crystal	space group	case	method	remark	result
hydroxylated anatase TiO2(001), with 4.7 terminal OH per nm²	-	reaction O-H* + SiH3(NiPr2) → O-SiH3* + HNiPr2 (first ligand exchange), 1.28 nm² cell	r2SCAN+rVV10	this method missed its lab check on barriers; a barrierless path may exist; a higher saddle may lie on the way; the saddle covers only a later part of the step; the saddle covers only part of the step	reverse barrier from the adsorbed products 0.30 eV
hexagonal GaN	-	Be-Fe pair (Be_i–Fe_Ga), charge +1, spin 2, about Cs symmetry, nucleus: Fe with 4 N at 1.93 to 2.19 Å and 1 Be at 2.24 Å, part of the defect and with the most spin	HSE06	transition-metal guests' couplings missed their lab check; the orbital term is left out, and may be large	isotropic ⁵⁷Fe hyperfine coupling constant A_iso -6.60 MHz; ⁵⁷Fe dipolar hyperfine parameter A_dip (A∥ = A_iso + 2A_dip) 5.63 MHz
cubic Mo	#229	Cu-Cl complex formed by replacing two Mo atoms with one Cu and one Cl, supercell, N_sites = 108	PBEsol on rescaled r2SCAN geometries	the same calculation in r2SCAN missed its lab check on indium's pairs in Cu and Ag	binding energy E_b in the most energetically favorable arrangement identified (positive values indicate attraction) 0.394 eV
zinc-blende GaP	-	Ta at the Ga position, overall spin moment 0 μB when the defect charge is +2, 1 μB when it is +1	HSE06	such energies were too low in their lab check	vertical luminescence energy for conduction-band electron capture, initial defect charge +2 1.81 eV; vertical excitation energy from the defect level to the CBM, initial charge state +1 2.08 eV; vertical photoluminescence energy for hole capture at charge +1 0.18 eV; vertical excitation energy from the VBM to the defect level, initial charge state +2 0.45 eV
cubic OsSi	#221	free-standing (110) nanofilm (thickness 1.46 nm), 7-layer slab at 300 K, current in the [1-10] direction	PBEsol + non-self-consistent spin-orbit coupling on rescaled r2SCAN geometries	not checked against measurements	G_ball/W (ΔE_F = -0.2 eV) 9.41 G₀/nm; G_ball/W (ΔE_F = -0.1 eV) 7.84 G₀/nm; G_ball/W (ΔE_F = +0.1 eV) 6.43 G₀/nm; G_ball/W (ΔE_F = +0.2 eV) 5.80 G₀/nm
zinc-blende ZnS(110), with one H2S for each top Zn, a third of them split into SH and H	-	band of the skeletal bend at Mo bonded to Cl, two O and S (one mode per cell) at the reacting site after the step S-H* + MoO2Cl2 → S-MoO2Cl* + HCl, 1.2 nm² cell	PBEsol	the product may have lower forms	harmonic wavenumber 316 1/cm
amorphous InGaZnO_x (In/Ga/Zn molar ratio 3/2/1)	-	In atom (bonded to 6 O; 2.53 Å from the defect) at interstitial H (charge -1; as a hydroxyl; nearest metals Ga at 2.4 Å, In at 2.5 Å, In at 2.8 Å, In at 3.0 Å and In at 3.6 Å)	r2SCAN	not checked against measurements; a learned potential made the glass; it may ionize in a larger cell; metals trap two of the electrons, and in HSE06 such forms are almost never as stable as charge +1; without the cell's charged background, about 0.2 eV higher per unit of positive charge; with the core hole its sign may differ	initial-state In 1s core-level shift (CLS) from the mean In binding energy in the defect-free film 0.23 eV; initial-state indium 1s core-electron binding energy minus that of the same atom without the defect 0.20 eV
wurtzite AlN	#186	Li-B pair (Li_Al–B_Al), charge 0, spin 1, about C1 symmetry, nucleus: N with 1 B at 1.61 Å, 2 Al at 1.96 to 1.98 Å and 1 Li at 2.33 Å, with the most spin	DD-PBE0 on HSE06 geometries	-	isotropic part of the nitrogen-14 hyperfine tensor 12.7 MHz; nitrogen-14 anisotropic hyperfine parameter (A∥ − a)/2 18.1 MHz; quadrupolar coupling constant C_Q for nitrogen-14 4.85 MHz; N↑ − N↓ in the atom's Voronoi cell 0.764 electrons
Li_i in amorphous TiSi	-	relaxed from the largest voids, site-averaged	r2SCAN	a learned potential made the glass	electrons lost by Li at the lowest-barrier hop's transition state (Bader analysis) 0.80 e; Bader volume of Li at the saddle point of the lowest-barrier hop 2.9 Å^3; Li magmom at the transition state of the easiest hop 0 μ_B; d_NN(Li) at the saddle point of the lowest-barrier hop 2.26 Å
reaction TiI4* + Si* → TiI3* + SiI* on Si/Ti-terminated C54-TiSi2(131) (axes a < b < c)	-	-	harmonic transition-state theory on RPBE//rev-vdW-DF2	a lower path, on which other bonds change too, may exist	log10 of the forward rate coefficient in s⁻¹ per surface site at 200 °C, for unit coverages of the reactants -1.9; log10 of the forward rate coefficient in s⁻¹ per surface site at 300 °C, for unit coverages of the reactants 0.6; log10 of the forward rate coefficient in s⁻¹ per surface site at 400 °C, for unit coverages of the reactants 2.4; log10 k_b (s⁻¹ per site, unit coverages) at 300 °C -2.5
polar o-phase (Pca21) ZrO2 (100) film with 6 layers of metal ions and vacuum on both sides	-	polar axis c, bare 1×2 supercell (51 Å²), 2 Dy_Zr and 1 V_O in the middle layers	PBEsol on r2SCAN+rVV10 geometries	not checked against measurements; the doped film is only metastable; includes a rearrangement of a face	dopant solution energy per Dy atom, bixbyite Dy2O3 consumed and monoclinic ZrO2 released 0.515 eV per Dy; magnitude of the doping-induced change in the vacuum-level step 0.29 eV
one HF molecule on suspended monolayer h-BN containing an 16-atom pore of four rings fused as in pyrene, edged by 10 atoms each terminated with one H	-	the relaxed defect's two sides differ, and one is called the upper, in its physisorption well on the upper side on the way in	r2SCAN+rVV10	-	height of its centre of mass above the sheet's mid-plane 0.06 Å; radial distance of the mass center from the surface normal through the defect center 0.85 Å; acute angle between the line from the molecule's F to its H and the sheet's normal 88 degrees; Bader charge of the molecule -0.02 e; closest approach of the molecule's H atoms to the sheet's H atoms 1.81 Å; distance between the closest pair of molecule F and sheet H atoms 2.30 Å
a free-standing (111) film of 5 cation layers cut from non-polar orthorhombic (Pbcn) HfO2	-	indexed on a 4.9 × 5.7 × 5.2 Å cell, with 4 H2O taken up on each face per 48 Å² cell	one-shot HSE06 on r2SCAN+rVV10 orbitals and geometries	the same calculation in r2SCAN+rVV10 missed its lab check; the bare film is only metastable	mean H2O uptake energy per molecule, relative to the adsorbate-free film (negative if downhill) -1.196 eV
the hcp Ru(0001) / one sheet of h-BN / hcp Ru(0001) junction	-	listed from the bottom up, matched at 13:16:13 surface cells, strained by up to 1.4%, each crystal's close-packed rows turned from the last one's by 14° then 14°, taking the sheet's zigzag rows	vdW-DF-cx	the same calculation in r2SCAN missed its lab check; an idealized interface; a layer is distorted or partly rebuilt	work of adhesion (between the lower Ru and the h-BN) 1.14 J/m²
gas-phase reaction Ru(C2H5)Cp(CO)2 + SiCl(OSiH3)3 → RuCpCl(CO)2 + Si(OSiH3)3(CH2CH3)	-	second reactant: a molecular model of a chloride; surface modeled: silica	transition-state theory with Eckart tunneling on PW6B95-D3(BJ)//ωB97X-D3(BJ)	not checked against measurements	log10 of the high-pressure-limit rate constant (cm³ molecule⁻¹ s⁻¹) at 100 °C -40.0; log10 of the high-pressure-limit rate constant (cm³ molecule⁻¹ s⁻¹) at 200 °C -35.2; log10 of the high-pressure-limit rate constant (cm³ molecule⁻¹ s⁻¹) at 300 °C -32.1; log10 of the high-pressure-limit rate constant (cm³ molecule⁻¹ s⁻¹) at 400 °C -29.8
RuCp2 adsorbed on hydroxylated monoclinic ZrO2(001), with 7.5 bridging OH per nm²	-	coverage 0.93 per nm², intact	r2SCAN+rVV10	-	deformation energy of the substrate 0.08 eV; energy cost of distorting the adsorbate from its free geometry to its adsorbed geometry 0.05 eV; adsorbate-surface interaction energy relative to the deformed fragments -0.85 eV; nonlocal dispersion contribution to the adsorption energy -0.49 eV
the reaction Rh(CH2CHCHCH2)(Cp)* → Rh(CH2CHCHCH2)* + (Cp)* on Rh(111) precovered with 7.6 CO per nm²	-	1.57 nm² cell	harmonic transition-state theory on RPBE//rev-vdW-DF2	may be too fast, as any rise to the separated fragments isn't counted	log10 of the reactive sticking coefficient at 300 °C, neglecting site blocking by the layer -16.8
protonolysis reaction Ti(CH3O)3Cl(g) + CH3OH(g) → Ti(CH3O)4(g) + HCl(g)	-	-	ωB97M-V//ωB97X-D3(BJ)	this method missed its lab check on activation energies; the saddle lies below the separated products	Δ‡H at 298 K (singlet PES, referenced to separated reactants) 7.5 kJ/mol
hexagonal Ta5N6	#193	migration of the C interstitial, kick-out configuration with C in place of N at the energy minimum, transport in the fastest direction, lying within the (001) plane	RPBE + harmonic transition-state theory on rescaled r2SCAN geometries and vibrations	not checked against measurements; the real crystal is probably full of vacancies, unlike this ideal one; most of the impurity would be trapped at vacancies, so a measured diffusivity would be lower	log10 diffusivity (m²/s, T = 100 °C) -45.7; log10 diffusivity (m²/s, T = 400 °C) -27.7; log10 diffusivity (m²/s, T = 800 °C) -19.3; diffusion E_a (local Arrhenius slope, 400 °C) 3.00 eV; base-10 logarithm of the Arrhenius prefactor for diffusion in m²/s at 400 °C -5.2
the gas-phase protolysis RuCl4 + HBr → RuBrCl3 + HCl	-	-	ωB97X-D3(BJ)	-	distance between the newly bonded H and Cl atoms in the second product 1.28 Å; BO_Mayer(H–Cl) of the new bond in product 2 0.99
bare Co(0001)	-	surface Co atom (bonded to 9 Co, and to Si of the adsorbate; level with the adsorbate-free surface's top heavy atom) beside reacted SiMe3(NHSiMe3) (split into C5H16NSi2 (on Co) and CH3 (on Co)), coverage 0.68 per nm²	r2SCAN+rVV10	other products may be lower	shortest Co–Co bond length 2.39 Å; largest bond length d(Co–Co) 2.50 Å; Co–Si bond length to the adsorbate 2.31 Å
the gas-phase dissociation InMe2(iPr-amd)⁻ (rearranged) → InMe(iPr-amd) + CH3⁻	-	iPr-amd: N,N'-diisopropylacetamidinato	ωB97M-V//ωB97X-D3(BJ)	not checked against measurements; the ion is at best metastable	0 K dissociation energy 2.63 eV
amorphous phase of La2Hf2O7	-	reaction La-O + H2O → La-OH + H-O of one molecule with one La-O bond, a 2.5-Å bond chosen so that the product is low in energy, with 7 O on the attacked La and 2 Hf plus 1 La on the leaving O at 105° and 108° to the bond	rev-vdW-DF2 on r2SCAN+rVV10 geometries	not checked against measurements; a learned potential made the glass; other bonds change too; the search is unsure in glasses with a metal; the energy may include a settling of the glass	pre-reaction complex (PRC) formation energy from the free gas molecule and the empty glass host -0.11 eV
cubic Ge	#227	As replacing Ge at a full screw dislocation, Burgers vector 1/2⟨110⟩, line along ⟨110⟩, core structure: glide set, reconstructed with a double period, one defect per 16.1 Å of line	HSE06 on r2SCAN geometries	the same calculation in r2SCAN missed its lab check in Si; the clean core has a lower form, which was corrected for; an electronic state is unsure	defect–dislocation binding energy (>0 attractive), Fermi level 48% up the band gap, core charge 0, bulk charge +1 0.18 eV; defect–dislocation interaction energy at defect charge q = +1, with attraction counted as positive 0.14 eV
Hf on Ru's site in amorphous Ru80P20	-	mean over sites	r2SCAN	not checked against measurements; a learned potential made the glass	energy of substitution with Hf and Ru chemical potentials taken from the bulk elements -1.75 eV
Ir(CH2CHCH2)3* + O* → Ir(CH2CHCH2)2(CH2CHCH)* + OH* over Ir(111) at an O precoverage of 5.0 per nm²	-	surface cell area 1.61 nm²	rev-vdW-DF2	this method missed its lab check on clean surfaces' barriers; the barrier may be too high, as the path starts above the reactants' lowest state; the clean surface's cell may differ in width; it binds differently on the clean surface	change in transition-state energy from the clean surface, with both energies relative to the gas 0.63 eV
amorphous InGaZnO_x (In/Ga/Zn molar ratio 1/4/1)	-	Ga atom (bonded to 5 O; 3.88 Å from the defect) at interstitial H (charge -1; as H on metal; nearest metals Ga at 1.7 Å, Zn at 1.8 Å, Ga at 2.8 Å, Ga at 3.0 Å and Ga at 3.1 Å)	r2SCAN	such values missed their lab check; a learned potential made the glass; usually not the lowest form at this charge	⁷¹Ga NMR quadrupolar coupling parameter C_Q -17.7 MHz; η (EFG) 0.70
C	P63/mmc	graphitic structure, in shear on (10-10) along [-12-10], other stresses relaxed	r2SCAN+rVV10	this method missed its lab check; in r2SCAN+rVV10 an instability sets in before the peak	theoretical strength in shear τ_th (first local maximum of the Cauchy stress) 113.5 GPa; theoretical shear strength normalised by the shear modulus 0.247
H-terminated 4H-SiC(000-1) (one H per surface C atom)	-	etch step (*Si)2CH2 + H(g) → (*Si)CH3 + *Si• (H• breaking the C-Si back bond, from the C side; once the site has reacted with 1 H2), 0.98 nm² surface cell	r2SCAN+rVV10	on the hexagonally stacked one of this polytype's two terraces	position of the slab's highest filled level prior to reaction, with the vacuum level set to zero -4.17 eV; lowest unoccupied level of the slab relative to the vacuum level before reaction -1.27 eV; change in surface-normal dipole per cell at the TS vs. the pre-reaction surface (outward positive) -0.18 e Å
θ-Al2O3	C2/m	F on O's site next to Hf on Al's site, charge -1, spin 1/2, on the O site with 3 Al at a mean 1.83 Å and the Al site with 6 O at a mean 1.93 Å, about C1 symmetry, nucleus: F with 2 Al at 1.88 to 1.93 Å and 1 Hf at 2.20 Å, part of the defect, 2.2 Å from the atom with the most spin	HSE06	-	N↑ − N↓ in the atom's Voronoi cell 0.053 electrons; local p-channel spin population (PAW-sphere projection) 0.013 electrons
P21/c monoclinic Hf0.5Zr0.5O2 with cation-site Sc (3.12%) and anion-site H (1.56%)	-	zero external stress, random alloy modelled by one Zr16Hf15ScO63H SQS	r2SCAN+rVV10	not checked against measurements	mean optical dielectric constant 4.74
TiAl	P4/mmm	L10 structure, in uniaxial strain normal to (001), lateral lattice held	PBEsol	past the first instability in r2SCAN	tensile stress (true) at 42% extension 27.4 GPa